Electron transport in GaGeSe in R3̄m, No. 166 was studied in HSE06+SOC, where its maximum S²σ/τ at 300 K equals 8.8 ×10¹⁰ W/(m K² s).

A neutral platinum vacancy (V_Pt) in CuPtF₆ in P1̄, No. 2 (Pt-rich) was studied in r2SCAN (remark: ends as Cu on Pt's site beside a vacancy of Cu), where its defect formation enthalpy ΔHf equals 4.97 eV.

Within r2SCAN, non-crystalline Co₀.₈₉B₀.₁₁ (remark: a learned potential made the glass) is found to have an elastic modulus of 146.195 GPa.

Within r2SCAN, FeN in F4̄3m, No. 216 is found to have a per-axis rms displacement of Fe atoms from equilibrium at 298 K of 0.071 Å and a per-axis rms displacement of N atoms from equilibrium at 298 K of 0.076 Å.